monoclinic SrCaScAgTe4 in P2/m, no. 10 by PET-OMAD-S (machine-learned potential) (remark: doubtful: the cell and its end members may not have kept one structure) -> ΔH_mix relative to Ca2ScAgTe4 (P2/m) and Sr2ScAgTe4 (P2/m) -9.420 meV atom⁻¹